- monoclinic CaAl₂O₄ (P2₁/m, no. 11), point defect Zr_Al (site 2 of 2), 1/8 substitution: HSE06 lattice parameter a 5.665 Å, lattice constant b 3.867 Å, c 7.111 Å, average distance from the dopant site to its 6 nearest neighbors 2.096 Å, ΔV_atom/V_atom 5.876 %
- cubic MgPt₆Pd (Fm3̄m, no. 225): r2SCAN lattice parameter a 7.856 Å
- cubic Cs₂KRhF₆ (Fm3̄m, no. 225): r2SCAN lattice parameter a 9.062 Å [measured: a = 9.049 Å (elpasolite, powder)]
- trigonal Ca₃Pd₂In₃Ge (P31m, no. 157): r2SCAN lattice parameter a 7.645 Å, c 4.107 Å